Calculated properties

At the DFT (r2SCAN) level, an O atom (bonded to 1 Ga and 2 Zn; to 1 In, 1 Ga and 2 Zn without the defect; 2.53 Å from the defect) at interstitial H (charge +1; as a hydroxyl; nearest metals Ga at 2.4 Å, Zn at 2.5 Å, In at 2.7 Å, Ga at 2.8 Å and In at 3.1 Å) in InGaZnO4 (amorphous) (remark: not checked against measurements; a learned potential made the glass; without the cell's charged background, about 0.2 eV higher per unit of positive charge; with the core hole its sign may differ) shows an initial-state O 1s binding-energy shift (relative to its element's mean in the defect-free film) of 0.48 eV and an initial-state O 1s binding-energy shift (relative to the same atom without the defect) of -0.01 eV.

At the r²SCAN+rVV10 level, the reaction Mo(MeCp)(CO)2(NO) → O* + C8H7MoNO2* (Mo(MeCp)(CO)2(NO) = dicarbonyl(methylcyclopentadienyl)(nitrosyl)molybdenum) at a full inhibitor layer of bis(dimethylamino)dimethylsilane (bound by SiMe2(NMe2)2 → SiC6H17N2* + ½ H2; 2.0 per nm²), less one molecule per cell, on bare Mo(110) (1.54 nm² cell) (remark: not checked against measurements; from a constrained structure, not a true saddle) shows a transition-state energy (relative to the separated reactants) of -7.84 eV and a shift of the transition-state energy by the inhibitor (inhibited less uninhibited surface, each at its best site) of -1.06 eV.

At the HSE06 at r²SCAN's lattice level, a Li-for-Ga substitution paired with interstitial Li in wurtzite gallium mononitride (Cs geometry, charge q = -1) (remark: further local modes may be missing) shows a bond length Li-N (the 2nd shortest at the defect) of 1.895 Å and a bond length Li-N (the shortest at the defect) of 1.845 Å.

At the DFT (r2SCAN) level, a Zn atom (bonded to 5 O; 3.86 Å from the defect) at interstitial H (charge +1; as a hydroxyl; nearest metals Zn at 2.3 Å, Zn at 2.5 Å, Zn at 2.5 Å, In at 2.6 Å and In at 2.7 Å) in amorphous 3:1:2 indium-gallium-zinc oxide (remark: not checked against measurements; a learned potential made the glass; without the cell's charged background, about 0.2 eV higher per unit of positive charge; with the core hole its sign may differ) shows an initial-state Zn 1s binding-energy shift (relative to its element's mean in the defect-free film) of 0.14 eV and an initial-state Zn 1s binding-energy shift (relative to the same atom without the defect) of 0.07 eV.

At the ωB97X-D3(BJ) level, gaseous MoCl4(NMe2)⁻ (triplet, anion of: tetrachloro(dimethylamido)molybdenum) shows a Hirshfeld charge on the Mo atom of 0.56 e, a least positive Hirshfeld charge on one Cl atom of -0.38 e, a most positive Hirshfeld charge on one Cl atom of -0.34 e, a Hirshfeld charge on the dimethylamido ligand of -0.11 e, a Hirshfeld spin population on the Mo atom of 1.68 and a lowest Hirshfeld spin population on one Cl atom of 0.07.

At the transition-state theory on HSE06-D3(BJ)//r²SCAN+rVV10 with a ωB97M-V cluster correction level, the etch step (*Si)SiBr3 → *SiBr + SiBr2(g) (SiBr2 leaving; once the site has reacted with 2 HBr) on Si(100)-(2×1), with one H on each dimer atom (1.18 nm² cell) (remark: r2SCAN+rVV10 missed its lab check on barriers; the products lie above the transition state; the saddle may be that of another motion) shows a log10 of the rate constant of crossing the barrier in s⁻¹ (25 °C) of -7.8, a log10 of the rate constant of crossing the barrier in s⁻¹ (250 °C) of 1.2 and a log10 of the rate constant of crossing the barrier in s⁻¹ (600 °C) of 6.0.

According to transition-state theory on r²SCAN+rVV10, HfCl4 adsorbed on a full inhibitor layer of CF3COOH (bound by CF3COOH + NH2* → C2O2F3* + NH3; 3.4 per nm²) on amorphous Si3N4 with 4.3×10¹⁴ cm⁻² NH2 and 4.3×10¹⁴ cm⁻² NH (lateral cell area 1.16 nm², under 10 Pa of gas) (remark: not checked against measurements; one patch of a glass that a learned potential made; the slab has a lower form; with estimated vibrations) has a log10 of the equilibrium fractional coverage by the intact molecule, ignoring reactions (250 °C) of -4.2.

According to scalar-relativistic ωB97M-V, the sodium–thallium neutral-atom pair in isolation (state: lowest found, energy reference: free atoms) (remark: not checked against measurements; lacks spin-orbit coupling, which matters here) has an interaction energy (1.5 Å apart) of 15.41 eV, an interaction energy (1.6 Å apart) of 10.70 eV, an interaction energy (1.8 Å apart) of 5.302 eV, an interaction energy (2 Å apart) of 2.594 eV, an interaction energy (2.2 Å apart) of 1.100 eV and an interaction energy (2.4 Å apart) of 0.252 eV.

At the r²SCAN+rVV10 level, a substrate-free ZrO2 film 8 cation layers thick, cut parallel to the (110) plane of the tetragonal P42/nmc crystal (lattice allowed to relax in the film plane, areas evaluated as cut, nothing adsorbed, axes of the 3.6 × 3.6 × 5.2 Å cell) (remark: not checked against measurements) shows a lower principal in-plane strain from the bulk's lattice (positive if tensile) of -2.17 %, a higher principal in-plane strain from the bulk's lattice (positive if tensile) of -0.52 % and an energy gained by relaxing the in-plane lattice of 21.3 meV per cation.

According to hybrid DFT (HSE06), interstitial H in Si2N2O (disilicon dinitride oxide) (space group Cmc2_1, no. 36) (charge 0, spin 1/2, about Cs symmetry, nucleus: N with 3 Si at 1.72 to 1.73 Å, 2.55 Å from the atom with the most spin, mean of 2 alike) (remark: this charge is never the stable one) has a principal ¹⁴N hyperfine value (smallest in size) of 4.04 MHz, a principal ¹⁴N hyperfine value (middle in size) of 4.05 MHz, a principal ¹⁴N hyperfine value (largest in size) of 9.74 MHz and a core-polarization part of the isotropic ¹⁴N hyperfine coupling of -1.62 MHz.

At the scalar-relativistic r²SCAN level, the sulfur–thallium neutral-atom pair in isolation (lowest state found, classical two-body scattering using the repulsive portion of V(R), COM collision energy) (remark: not checked against measurements) shows a momentum-transfer cross section (at 100 eV) of 4.34 Å², a momentum-transfer cross section (at 300 eV) of 2.70 Å², a momentum-transfer cross section (at 1000 eV) of 1.46 Å² and a momentum-transfer cross section (at 3000 eV) of 0.743 Å².

At the DD-r²SCAN level, interstitial W in 4H-SiC (space group P63mc) (net spin 0 μB at charge +4 and 1 μB at charge +3) (remark: an unsure charge correction) shows a mass-weighted displacement ΔQ between the charge states (+4/+3) of 2.45 amu^½ Å and a largest displacement of an atom between the charge states (+4/+3) of 0.16 Å.

At the r²SCAN+rVV10 level, the removal of one surface atom as RuOF4(g) on Ru(0001)-(2×2)-O (0.25 ML, hcp sites) after adsorption of 7.9 F/nm² (A = 1.01 nm² per surface cell) (remark: not checked against measurements; an upper bound) shows a removal energy (at the easiest site found, with any ligands taken from the surface) of 8.05 eV.

At the DFT (PBEsol) level, the Σ5 (210)[001] symmetric tilt grain boundary in fcc Ir (pulled along its normal at 0 K with the lateral lattice held, 30-site bicrystal 3.9 Å across at its narrowest with boundaries 13 Å apart, 450 eV cutoff, strain counted from the clean bicrystal's length, tension positive) (remark: not fully relaxed; a rearranged structure's, as it has already given way in part) shows a normal stress (at 10.5% strain) of 21.1 GPa and a normal stress (at 12% strain) of 19.6 GPa.

According to HSE06 (partly with r²SCAN force constants) + T-matrix and Boltzmann transport, a Zn-for-B substitution in zinc-blende boron nitride (defects of charge -1 at 1 × 10²⁰ cm⁻³, no scattering by free electrons or holes) (remark: the same calculation in r2SCAN missed its lab check on dopants that give free carriers; the defect's scattering is probably a little low) has a reduction of the lattice thermal conductivity at 300 K of 59 % and an added thermal resistivity at 300 K of 1.6 m K/kW.

At the scalar-relativistic MP2 level, the carbon–lutetium neutral-atom pair in isolation (lowest-lying state found, central collision (b = 0), energy in the centre-of-mass frame) (remark: not checked against measurements) shows a distance of closest approach (at 1 eV) of 1.454 Å, a distance of closest approach (at 30 eV) of 1.043 Å, a distance of closest approach (at 100 eV) of 0.829 Å, a distance of closest approach (at 300 eV) of 0.632 Å, a distance of closest approach (at 1000 eV) of 0.4331 Å and a distance of closest approach (at 3000 eV) of 0.2871 Å.

According to r²SCAN with semicore states, a Zn atom (bonded to 4 O at 1.95 to 2.05 Å) in amorphous 4:1:1 indium-gallium-zinc oxide (non-defective cell, melt-quench realization 3) (remark: such values missed their lab check; a learned potential made the glass) has a quadrupole coupling C_Q of ⁶⁷Zn of 9.4 MHz.

According to LC-ωPBE-D3(BJ)/SMD//B3LYP-D4 with no outer waters, the complexation reaction [MoO2(OH)2(H2O)] + C2H4O3 ⇌ [MoO2(C2H3O3)(OH)(H2O)] + H2O in aqueous medium (ligand, in any protonation state: glycolate) (remark: not checked against measurements, and ωB97M-V/SMD's mean absolute error on binding constants is 8.1 log units) has a log10 of the equilibrium constant at 25 °C of 2.0.

According to PBEsol ΔSCF on r²SCAN+rVV10 geometries, a surface O atom (bonded to 2 H and Hf; donating an H bond to Cl, donating an H bond to O; 2.8 Å below the adsorbate-free surface's top heavy atom) beside intact adsorbed TiCl4 on a-HfO2 functionalized with OH at 6.7 groups/nm² (at a coverage of 0.84/nm²) (remark: its lab check passed, but had no case like this; one small patch, and a learned potential made the glass; a bond of the surface opens) has a core-level O 1s binding energy (from the vacuum level of the adsorbate-free surface, calibrated to one measured line) of 537.32 eV and a core-level O 1s binding-energy shift (relative to the substrate's own line) of 2.81 eV.

At the r²SCAN+rVV10//rev-vdW-DF2 level, the reaction CH2NH* → CHNH* + H* on Si-terminated ZrSi2(021) (axes c < a < b) (remark: the same calculation in rev-vdW-DF2 missed its lab check) shows an activation barrier from the adsorbed reactant of 1.03 eV and an energy of the transition state relative to the gas-phase reactant of -1.12 eV.

According to harmonic transition-state theory on r²SCAN+rVV10//rev-vdW-DF2, the reaction Ni(iPr-amd)2* → Ni(CH3CH(CH3)NC(CH2)NCH(CH3)CH3)(iPr-amd)* + H* on Ni/Si-terminated NiSi(111) precovered with 2.6 H per nm² (1.54 nm² cell, iPr-amd: N,N'-diisopropylacetamidinate) (remark: the same calculation in rev-vdW-DF2 missed its lab check on clean surfaces' barriers; the layer rearranges into a higher form than its reference, and a lower one may exist; may be too fast, as any rise to the separated fragments isn't counted) has a log10 of the reaction probability per collision from the gas (300 °C, if the layer doesn't block it) of 0.0.

At the r²SCAN-D4//ωB97X-D3(BJ) level, the gas-phase dissociative ionization e⁻ + HfPhCl3 → HfPhCl2 + Cl⁺ + 2 e⁻ (remark: not checked against measurements) shows a thermochemical threshold energy at 0 K of 18.42 eV.

At the detailed balance with unit sticking on rev-vdW-DF2 level, Al(CH3)2F adsorbed on Al-terminated Al3Ta(110) (remark: this method missed its lab check on binding energies) shows a log10 of the desorption rate constant in s⁻¹ (200 °C) of 2.5, a log10 of the desorption rate constant in s⁻¹ (300 °C) of 5.2 and a log10 of the desorption rate constant in s⁻¹ (400 °C) of 7.1.

At the DFT (r2SCAN) level, an O atom (bonded to 4 In; 2.69 Å from the defect) at interstitial H (charge +1; as a hydroxyl; nearest metals Ga at 2.3 Å, In at 2.6 Å, In at 2.8 Å, In at 3.0 Å and In at 3.0 Å) in a-In-Ga-O (cation ratio In:Ga = 3:1) (remark: such values missed their lab check; a learned potential made the glass) shows a quadrupole coupling C_Q of ¹⁷O of 1.88 MHz and a field-gradient asymmetry η of 0.62.